formula, symmetry, system, method, remark, IP [eV]
ordered CdS₀.₂Se₀.₈, Imm2, "(100)-oriented surface, 4.3 Å film", DFT-PBE, -, 5.81
beta-InSe, -, "two-dimensional structure, 2 layers", PBE+D3(BJ), -, 5.67
ordered Hf₀.₅Ti₀.₅O₂, P2₁2₁2, "(010)-oriented surface, 5.1 Å film", DFT-PBE, -, 6.72
zinc-blende AlP, F-43m, "(110) surface, 9.7 Å film", DFT-PBE, -, 5.71
Cd2STe, P3m1, "(11-20) surface, 6.5 Å film", PBE+D3(BJ), -, 5.55
ordered WS₀.₅Se₁.₅, Pmn2₁, "two-dimensional structure, 1 layer", r2SCAN+D3(BJ), doubtful, 5.59
NaSbSeTe, R3m, "(112̄0)-oriented surface, 10.6 Å film", HSE06@PBE, -, 4.80
Bi₂O₂Te, I4/mmm, "(101)-oriented surface, 11.5 Å film", PBE+D3(BJ), -, 3.96
Hg2ZnSeTe2, Imm2, "(100) surface, 4.4 Å film", DFT-PBEsol, -, 5.11
BiAgPCl, R3m, "two-dimensional structure, 1 layer", rev-vdW-DF2, doubtful, 4.16
Ga2Al3Sb5, R3m, "(11-20) surface, 6.6 Å film", DFT-PBE, -, 4.77
In₄CdAs₄S, R3m, "(112̄0)-oriented surface, 6.5 Å film", DFT-PBE, -, 5.03